cubic LaZn(110)/hexagonal GaN(11-20) stack
functional: r²SCAN+rVV10 with HSE06 band edges
remark: this method failed a lab check: a barrier's change between two metals on one substrate
electron injection barrier: 0.975 eV
hole injection barrier: 2.22 eV

Fd-3m TiW(111) [bcc (111)] on Pnnm InS(010)
functional: r²SCAN+rVV10 with HSE06 band edges
remark: this method failed a lab check: a barrier's change between two metals on one substrate
electron injection barrier: 0.543 eV
hole injection barrier: 1.35 eV

Ru(0001) on ZrO2(210) (polar orthorhombic hafnia structure)
functional: r²SCAN+rVV10 with HSE06 band edges
electron injection barrier: 2.35 eV

orthorhombic RuB<sub>2</sub>(001)/SiC(110) [F-43m] stack
functional: r²SCAN+rVV10 with HSE06 band edges
remark: this method failed a lab check: a barrier's change between two metals on one substrate
electron injection barrier: 0.830 eV
hole injection barrier: 1.39 eV

cubic MgAu(100)/cubic RuTe<sub>2</sub>(100) stack
functional: r²SCAN+rVV10 with HSE06 band edges
remark: this method failed a lab check: a barrier's change between two metals on one substrate
electron injection barrier: -0.320 eV
hole injection barrier: 1.02 eV

rock-salt NbN(100)/orthorhombic perovskite NdScO<sub>3</sub>(100) stack
functional: r²SCAN+rVV10 with HSE06 band edges
remark: this method failed a lab check: a barrier's change between two metals on one substrate; 4f levels left out
electron injection barrier: 1.97 eV
hole injection barrier: 4.15 eV

hexagonal Be(10-11)/orthorhombic BiInO<sub>3</sub>(100) stack, coincidence cell 3
functional: r²SCAN+rVV10 with HSE06 band edges
remark: this method failed a lab check: a barrier's change between two metals on one substrate
electron injection barrier: 1.46 eV
hole injection barrier: 2.38 eV

Hf(0001) bonded to YOF(0001) (rhombohedral oxyfluoride structure)
functional: r²SCAN+rVV10 with HSE06 band edges
electron injection barrier: 1.77 eV

Ir(001) bonded to MgO(001) (rock salt structure)
functional: r²SCAN+rVV10 with HSE06 band edges
electron injection barrier: 3.90 eV

rhombohedral Bi(0001)/cubic MgAl<sub>2</sub>O<sub>4</sub>(111) stack
functional: r²SCAN+rVV10 with HSE06 band edges
remark: this method failed a lab check: a barrier's change between two metals on one substrate
electron injection barrier: 3.59 eV
hole injection barrier: 3.68 eV

ZrSi/AlSb(001) metal-semiconductor junction
functional: r²SCAN with HSE06 band edges
remark: this method failed a lab check: a barrier's change between two contacts on one III–V crystal; this method failed a lab check: a barrier's change between two nitrides or other such compounds on Si or Ge
electron injection barrier: 0.964 eV
hole injection barrier: 0.607 eV

P63/mmc Hf2S(0001) on R-3m NaInSe2(10-14)
functional: r²SCAN+rVV10 with HSE06 band edges
remark: this method failed a lab check: a barrier's change between two metals on one substrate
electron injection barrier: -0.264 eV
hole injection barrier: 2.05 eV

tetragonal WB(001)/cubic SiC<sub>2</sub>N<sub>4</sub>(100) stack, coincidence cell 2
functional: r²SCAN+rVV10 with HSE06 band edges
remark: this method failed a lab check: a barrier's change between two metals on one substrate
electron injection barrier: 3.83 eV
hole injection barrier: 1.73 eV

hexagonal Pt<sub>2</sub>Si<sub>3</sub>(0001)/cubic Ge(111) stack
functional: r²SCAN+rVV10 with HSE06 band edges
remark: this method failed a lab check: a barrier's change between two metals on one substrate
electron injection barrier: 0.810 eV
hole injection barrier: -0.139 eV

Fd-3m LaRu2(110) on F-43m GaSb(110)
functional: r²SCAN+rVV10 with HSE06 band edges
remark: this method failed a lab check: a barrier's change between two metals on one substrate
electron injection barrier: 0.571 eV
hole injection barrier: 0.0435 eV

cubic LaSe(100)/tetragonal Ba<sub>2</sub>ZrO<sub>4</sub>(001) stack, coincidence cell 2
functional: r²SCAN+rVV10 with HSE06 band edges
remark: this method failed a lab check: a barrier's change between two metals on one substrate
electron injection barrier: 0.444 eV
hole injection barrier: 4.17 eV

cubic TbHg(100)/chalcopyrite MgGeAs<sub>2</sub>(001) stack
functional: r²SCAN+rVV10 with HSE06 band edges
remark: this method failed a lab check: a barrier's change between two metals on one substrate; 4f levels left out
electron injection barrier: 0.642 eV
hole injection barrier: 0.871 eV

3C-Ag(111)/monoclinic Lu<sub>2</sub>WO<sub>6</sub>(100) stack
functional: r²SCAN+rVV10 with HSE06 band edges
remark: this method failed a lab check: a barrier's change between two metals on one substrate
electron injection barrier: 1.00 eV
hole injection barrier: 3.74 eV

Ag(001) bonded to LaInO<sub>3</sub>(100) (orthorhombic perovskite structure)
functional: r²SCAN+rVV10 with HSE06 band edges
electron injection barrier: 1.61 eV

In(101) contact to 1L-MoS<sub>2</sub>
functional: r²SCAN+rVV10 with HSE06 band edges
remark: this method failed a lab check: a barrier's change between two contacts, against spectra
electron injection barrier: 0.260 eV
hole injection barrier: 1.82 eV

Pt(111) bonded to La<sub>2</sub>SiO<sub>5</sub>(−101) (X1 oxyorthosilicate structure)
functional: r²SCAN+rVV10 with HSE06 band edges
electron injection barrier: 3.82 eV

rhombohedral Sb(0001)/cubic InAs(111)A stack
functional: r²SCAN+rVV10 with HSE06 band edges
remark: this method failed a lab check: a barrier's change between two metals on one substrate
electron injection barrier: 0.0667 eV
hole injection barrier: 0.224 eV

face-centered cubic Pd(100)/orthorhombic CaSnO<sub>3</sub>(010) stack
functional: r²SCAN+rVV10 with HSE06 band edges
remark: this method failed a lab check: a barrier's change between two metals on one substrate
electron injection barrier: 1.62 eV
hole injection barrier: 2.59 eV

Ru on AlSb(001)
functional: r²SCAN with HSE06 band edges
remark: this method failed a lab check: a barrier's change between two contacts on one III–V crystal; this method failed a lab check: a barrier's change between two nitrides or other such compounds on Si or Ge
electron injection barrier: 0.914 eV
hole injection barrier: 0.657 eV

CuAu-I-type MnPt(110)/orthorhombic YCuS<sub>2</sub>(101) stack
functional: r²SCAN+rVV10 with HSE06 band edges
remark: this method failed a lab check: a barrier's change between two metals on one substrate
electron injection barrier: 1.09 eV
hole injection barrier: 1.56 eV

Pnma Co2Si(100) on Pnma PbCl2(001)
functional: r²SCAN+rVV10 with HSE06 band edges
remark: this method failed a lab check: a barrier's change between two metals on one substrate
electron injection barrier: 1.39 eV
hole injection barrier: 2.87 eV

tetragonal NbPd<sub>3</sub>(001)/monoclinic Bi<sub>2</sub>Se<sub>3</sub>O<sub>10</sub>(100) stack
functional: r²SCAN+rVV10 with HSE06 band edges
remark: this method failed a lab check: a barrier's change between two metals on one substrate
electron injection barrier: 1.66 eV
hole injection barrier: 3.03 eV

NiSi/BAs(001) metal-semiconductor junction
functional: r²SCAN with HSE06 band edges
remark: this method failed a lab check: a barrier's change between two contacts on one III–V crystal; this method failed a lab check: a barrier's change between two nitrides or other such compounds on Si or Ge
electron injection barrier: 1.33 eV
hole injection barrier: 0.429 eV

orthorhombic Zr<sub>3</sub>AlN(001)/orthorhombic BaPdS<sub>2</sub>(010) stack
functional: r²SCAN+rVV10 with HSE06 band edges
remark: this method failed a lab check: a barrier's change between two metals on one substrate
electron injection barrier: 0.00369 eV
hole injection barrier: 1.20 eV

I4/mmm NbGa3(101) on Cmcm Al2TiO5(010)
functional: r²SCAN+rVV10 with HSE06 band edges
remark: this method failed a lab check: a barrier's change between two metals on one substrate
electron injection barrier: 0.548 eV
hole injection barrier: 4.17 eV

tetragonal Mo<sub>2</sub>N(001)/hexagonal GaS(0001) stack
functional: r²SCAN+rVV10 with HSE06 band edges
remark: this method failed a lab check: a barrier's change between two metals on one substrate
electron injection barrier: 0.372 eV
hole injection barrier: 1.91 eV

Im-3m Cs(100) on P4/nmm LaCuOS(001)
functional: r²SCAN+rVV10 with HSE06 band edges
remark: this method failed a lab check: a barrier's change between two metals on one substrate
electron injection barrier: 1.19 eV
hole injection barrier: 1.66 eV